First-principles data

Within HSE06 ΔSCF on r²SCAN+rVV10 geometries, a Si atom (bonded to 2 H and 2 N) of intact adsorbed SiH2(NMe2)2 on amorphous HfO$_2$ surface with OH at an areal density of 6.7 nm⁻² (coverage 0.84 per nm²) (remark: not checked against measurements; one small patch, and a learned potential made the glass) is found to have a core-level Si 2p3/2 binding-energy shift (relative to Si bonded to 2 H and 2 N in gaseous SiH2(NMe2)2) of -0.45 eV.